DFT results

Te₂SeSO₈ (No. 8)
functional: DFT (r2SCAN)
electron effective mass: 0.57 electron masses

chalcopyrite AgAlSe₂
functional: hybrid DFT (HSE06)
electron effective mass: 0.16 electron masses

alpha-WCl₆
functional: HSE06+D3
remark: doubtful
electron effective mass: 1.35 electron masses

CH₇N₇O₄ (No. 7)
functional: HSE06+D3(BJ)
electron effective mass: 6.15 electron masses

AgScSe2 (P3m1)
functional: DFT (LDA)
electron effective mass: 0.84 electron masses

KInBr₃ (No. 146)
functional: TASK
electron effective mass: 0.58 electron masses

C₁₀H₈N₆ (No. 14)
functional: rVV10
electron effective mass: 3.24 electron masses

ordered ZnSe₀.₅S₀.₅ (No. 115)
functional: DFT (LDA)
electron effective mass: 0.13 electron masses

ordered Sn₁.₅Si₁.₅N₄ (No. 5), [001] axis strained by +1.5%, remaining dimensions unchanged
functional: DFT-PBEsol
electron effective mass: 0.24 electron masses

NaScAg₂Cl₆ (No. 146), at a pressure of 3 GPa
functional: DFT-PBEsol
remark: doubtful
electron effective mass: 2.51 electron masses

CaBi₂HfO₆ (No. 187)
functional: DFT (LDA)
electron effective mass: 0.55 electron masses

NaLi₂AcSb₂ (No. 164)
functional: DFT-PBEsol
electron effective mass: 0.32 electron masses

GeC (No. 156), at a pressure of 2 GPa
functional: DFT (LDA)
electron effective mass: 0.48 electron masses

C₇H₈S (No. 4)
functional: DFT (LDA)
electron effective mass: 1.59 electron masses

FrCrTe₂ (No. 166)
functional: MS2
electron effective mass: 0.31 electron masses

C₃H₅N₉ (No. 2)
functional: r2SCAN+D3(BJ)-ATM
electron effective mass: 2.42 electron masses